[r²SCAN+rVV10] a-MgSiO₃, reaction Mg-O + H2 → Mg-H + H-O of one molecule with one Mg-O bond, one Mg–O bond (2.01 Å, chosen for a low saddle-point energy), Mg under attack 4-fold coordinated by O, leaving O shared by 1 Si and 3 Mg at 88°, 91° and 122° to the bond (remark: this method missed its lab check on reaction energies; a learned potential made the glass; other bonds change too; the search is unsure in glasses with a metal; includes a lasting rearrangement of the glass): Δ_rG at 25 °C and gas partial pressures of 1 bar each = 1.66 eV